Formula, Case, Functional, Remark, Shortest bond length Ga-O [Å], Longest bond length Ga-O [Å], Bond length Ga-F (to the adsorbate) [Å]
bare amorphous InGaZnO4, "surface Ga atom (bonded to 4 O, and to F of the adsorbate; 1.7 Å below the adsorbate-free surface's top heavy atom) beside intact adsorbed XeF2, coverage 0.86 per nm²", r2SCAN+rVV10, "one small patch, and a learned potential made the glass; at best metastable, as a reacted form is lower", 1.83, 2.01, 2.13